Calculations on Ca₄N₂ClI (R-3m, #166) with HSE06 hybrid DFT (remark: without LO-TO splitting) yield a top zone-centre optical mode of 496 cm^-1.

With DFT (PBEsol), we obtain for VMo3S2Se6 (P3m1) a density of electronic states g(E) within roughly 0.4 eV on either side of the Fermi level of 0.174 states/eV per atom, a spin polarisation of the electronic states near the Fermi level of -6.79 % and a maximum site-projected spin moment of 0.708 μ_B.

With DFT-LDA, we obtain for AgIrTi₄ (P4/mmm, #123) a density of electronic states g(E) within roughly 0.2 eV on either side of the Fermi level of 0.521 states/eV per atom.

With WC, we obtain for In₃Al₂P₄Bi (R3m, #160) a heat of formation of -0.2 eV/atom.

With HSE06 hybrid DFT, we obtain for ordered Zn₀.₅Hg₀.₅Se (P3m1, #156) (on the lattice of CdHgSe2) a calculated energy band gap of 0.4 eV.

With r2SCAN+SOC, we obtain for Cu₄Sc₂Mg₂B (I4/mmm, #139) a calculated energy band gap of 0.0 eV.

With DFT (PBEsol), we obtain for TiCdLiNaO₄ (I-4, #82) (+1.5% biaxial strain in the (001) plane) (remark: without LO-TO splitting) a top zone-centre optical mode of 720 cm^-1.

Calculations on BiAg₂Ni₃ (P-6m2, #187) with revTPSS (remark: doubtful: it includes the strain energy of another functional's geometry) yield a heat of formation of 0.3 eV/atom.

Calculations on Ru₂Si₃ (diruthenium trisilicide) (I4/mmm, #139) with PBEsol+SOC yield a density of electronic states g(E) within roughly 0.2 eV on either side of the Fermi level of 0.759 states/eV per atom, a maximum site-projected spin moment of 0.328 μ_B and a largest orbital moment magnitude on any atom of 0.009 μ_B.

With DFT (PBEsol), we obtain for Cu₂HfY (P4/mmm, #123) a minimum optical phonon frequency ω_min at the Γ point (imaginary modes negative) of 85.57 cm^-1.

With r2SCAN meta-GGA, we obtain for NaRb₅C₂O₆F₂ (Pm, #6) a theoretical density of 3.490 g/cm^3, a mean nearest-neighbour (NN) spacing of 1.916 Å, a unit cell dimension a of 7.452 Å, a unit-cell edge length b of 5.918 Å, a lattice parameter c of 7.524 Å and a conventional unit-cell parameter β of 119.3 degrees.

Calculations on ilmenite-type NiMnO₃ (-2% biaxial strain in the (0001) plane) with DFT (PBEsol) (remark: without LO-TO splitting) yield a top zone-centre optical mode of 654 cm^-1.